Calculated properties

Be₂Na₆O₅ (P1̄) was studied in GGA-PBE, where its ΔEf equals -1.7 eV atom⁻¹.

Within r2SCANh, ZnLa₃NaO₆ (R3̄c) is found to have a ΔEf of -3.0 eV atom⁻¹.

MgO₄ (P4₂2₁2) was studied in r2SCAN meta-GGA, where its ΔEf equals -0.8 eV atom⁻¹.

Al₂MgH₈ (P2) was studied in vdW-DF-cx, where its ΔEf equals -0.1 eV atom⁻¹. As measured, Al2MgH8 (P-3m1) has a formation enthalpy of -96.6 kJ/mol, or -0.091 eV/atom (single crystal).

Within r2SCAN meta-GGA, Os₃YP₂ (P6/mmm) is found to have a ΔEf of -0.5 eV atom⁻¹.

NbGaBa₂O₆ (P3̄m1) was studied in r2SCANh, where its ΔEf equals -2.9 eV atom⁻¹.

ordered Hf₀.₅Zr₀.₅Cl₃ (P31m) was studied in r2SCAN+rVV10, where its ΔEf equals -2.1 eV atom⁻¹.

Within r2SCAN+rVV10, AlGaCu₂Te₄ (I4̄) is found to have a ΔEf of -0.4 eV atom⁻¹.

Hg₂YNaO₄ (R3̄m) was studied in r2SCAN meta-GGA, where its ΔEf equals -1.5 eV atom⁻¹.

Within r2SCAN+U, OsCrO₄ (P2/c) is found to have a ΔEf of -1.7 eV atom⁻¹.

ordered Be₃As₁.₅P₀.₅ (P4₂/nmc) was studied in r2SCAN+rVV10, where its ΔEf equals -0.2 eV atom⁻¹.

ZrTe₂I₂ (Cm) was studied in r2SCAN+D4, where its ΔEf equals -0.8 eV atom⁻¹.

Within r2SCAN+rVV10, YCmBr6 (Pn-3) is found to have a ΔEf of -2.0 eV atom⁻¹.

Zr₃ON₃I (Cmcm) was studied in r2SCAN meta-GGA, where its ΔEf equals -2.1 eV atom⁻¹.

RbFePdF6 (R-3m) was studied in r2SCAN+U, where its ΔEf equals -2.3 eV atom⁻¹.

YGeB (I41md) was studied in r2SCAN meta-GGA, where its ΔEf equals -0.5 eV atom⁻¹.

RbAs3F10 (Cm) was studied in r2SCAN meta-GGA, where its ΔEf equals -2.4 eV atom⁻¹.

Within r2SCAN meta-GGA, BiTh₂Te (Fm3̄m) is found to have a ΔEf of -1.0 eV atom⁻¹.

Within r2SCAN+D4, La3TeS2Br3 (P21/m) is found to have a ΔEf of -2.3 eV atom⁻¹.

Within optB86b-vdW, SiBO₃Cl (R3̄) is found to have a ΔEf of -2.4 eV atom⁻¹.

CuLuCsSe₃ (Cmcm) was studied in r2SCAN+rVV10, where its ΔEf equals -1.4 eV atom⁻¹.

Fe₄Rb₄O₇F₂ (P321) was studied in r2SCAN meta-GGA, where its ΔEf equals -2.0 eV atom⁻¹.

Within r2SCAN+U, V₃Fe₃O₁₀ (P1) is found to have a ΔEf of -2.1 eV atom⁻¹.

Li₂NaSi (F4̄3m) was studied in GGA-PBE, where its ΔEf equals 0.0 eV atom⁻¹.

Within GGA-PBE, Heusler Zn₂AuAg is found to have a ΔEf of -0.2 eV atom⁻¹.

TiFe2Zn (Fm-3m) was studied in r2SCAN meta-GGA, where its ΔEf equals 0.0 eV atom⁻¹.

Within r2SCAN meta-GGA, TaSrAsO₆ (P6̄c2) is found to have a ΔEf of -2.5 eV atom⁻¹.

Within rev-vdW-DF2, AcHBr₂ (P6₃/mmc) is found to have a ΔEf of -1.7 eV atom⁻¹.

Within r2SCAN meta-GGA, MgBaSiO₄ (P6₃) is found to have a ΔEf of -3.2 eV atom⁻¹.

Within GGA-PBE, Co₂ThSi₂ (I4/mmm) is found to have a ΔEf of -0.8 eV atom⁻¹.

Within r2SCAN+D4, Cl₂O₄ (P2₁2₁2₁) is found to have a ΔEf of 0.2 eV atom⁻¹.

Within r2SCAN+rVV10, AuNa₅As₂ (P6₃/mmc) is found to have a ΔEf of -0.5 eV atom⁻¹.